Calculated properties

DFT (PBE) run on BePdF6 (space group No. 148) finished: energy of formation = -1.84 eV/atom